Simulation summary

[LC-ωPBE-D3(BJ)/SMD//B3LYP-D4] aqueous oxidation of the Si-H bond of Si(OH)-H on an edge of a ten-atom cage cut from silicon and capped with H, as on a (100) face (a cluster model of silicon) by HO2⁻, 3 extra explicit H2O, [etchant] = 1 M, multistep oxidation pathway (remark: this method missed its lab check): free energy of activation ΔG_act (25 °C, max. rise from reactants or any prior minimum) = 81.3 kJ/mol, per-bond log10 TST rate (rate in s⁻¹) for 1 M etchant at T = 25 °C = -1.5
[ωB97M-V/SMD//B3LYP-D4] the aqueous cleavage of the Si-N bond of Si(NH2)(OH)2-N(SiH3)2 (a cluster model of silicon nitride) by HF, 3 further explicit waters, etchant at 1 mol/L, an alternative to the lowest path found, associative path (remark: this method missed its lab check; ωB97M-V's Si-N barriers are far below those from measured etch rates): free energy of activation ΔG_act (25 °C, max. rise from reactants or any prior minimum) = 77.8 kJ/mol